compound, case, theory, remark, net Nb growth per cycle at 300 °C [atoms/nm²], net Si growth per cycle at 300 °C [atoms/nm²]
Nb(N(CH3)2)5/purge/SiHCl3/purge/H2/purge thermal ALD process for NbSi2 on NbSi2(10-12) (Si termination), "doses: 10 Pa for 2 s then 100 Pa for 10 s then 100 Pa for 10 s, with 5 s purges", a mean-field microkinetic model on rev-vdW-DF2 (worse than guessing on published processes), "this model missed its lab check; growth from the precursor alone may be false; the model has no sink for the precursor's carbon, so any that stays limits growth; saturation is unsure, as dense layers rebuild the surface; no growth of NbSi2, with solid C favoured; that may be false, as this functional puts deposition too far uphill", -0.0066, -0.013